Compound	Symmetry	Case	Theory	Remark	Result
B2 RuNb	-	-	r²SCAN+SOC	-	density of states within about 0.2 eV of the Fermi level 1.475 states/eV per atom; mean Fermi velocity 3.234 10⁵ m/s
CoW2Ge3Si3	I4mm	-	MS2	-	density of states within about 0.2 eV of the Fermi level 0.184 states/eV per atom
Al3Pt2	#164	-	TPSS	-	density of states within about 0.2 eV of the Fermi level 0.173 states/eV per atom
TiLi2Al	Fm-3m	-	r²SCAN	-	density of states within about 0.2 eV of the Fermi level 0.548 states/eV per atom; mean Fermi velocity 3.569 10⁵ m/s
MoZrSiGe	#47	-	LDA	-	density of states within about 0.2 eV of the Fermi level 0.577 states/eV per atom; mean Fermi velocity 5.307 10⁵ m/s
CoNiAl2	Cmmm	+1% biaxial strain in the (001) plane	GGA-PBEsol	-	density of states within about 0.2 eV of the Fermi level 0.592 states/eV per atom; energy relative to the unstrained cell 1.511 meV/atom; mean in-plane stress, positive in tension 2.329 GPa
WTaC2	#123	+2.4% (001) biaxial strain, out-of-plane dimension fixed	GGA-PBEsol	-	density of states within about 0.2 eV of the Fermi level 0.411 states/eV per atom; mean Fermi velocity 8.262 10⁵ m/s; mean in-plane stress, positive in tension 19.76 GPa
GaCaLi	#187	-	LDA (VWN)	-	density of states within about 0.2 eV of the Fermi level 0.847 states/eV per atom
ReW2	#69	-	LDA	-	density of states within about 0.2 eV of the Fermi level 0.771 states/eV per atom; mean Fermi velocity 6.769 10⁵ m/s
FeMgO2	#123	-	GGA-PBEsol	-	density of states within about 0.2 eV of the Fermi level 0.444 states/eV per atom; mean Fermi velocity 3.902 10⁵ m/s; spin polarisation near the Fermi level -59.39 %; largest spin moment on one atom 2.633 μB
NiPdPt2Si4	#6	ε_biax = +1.2% in the (100) plane	GGA-PBEsol	-	density of states within about 0.2 eV of the Fermi level 0.314 states/eV per atom
Ge2SiC	#8	under uniaxial strain of +4.5% in the [001] direction	optB86b-vdW	-	density of states within about 0.2 eV of the Fermi level 0.112 states/eV per atom
Ti2CS2	I4/mmm	-	r²SCAN	doubtful	density of states within about 0.2 eV of the Fermi level 0.193 states/eV per atom
PtTaTe4	#10	-	r²SCAN+D3(BJ)	-	density of states within about 0.2 eV of the Fermi level 0.559 states/eV per atom
WNb2CN2	Immm	-	LDA	-	density of states within about 0.2 eV of the Fermi level 0.472 states/eV per atom
NiAg2In	P3m1	-	LDA	-	density of states within about 0.2 eV of the Fermi level 0.519 states/eV per atom; mean Fermi velocity 5.582 10⁵ m/s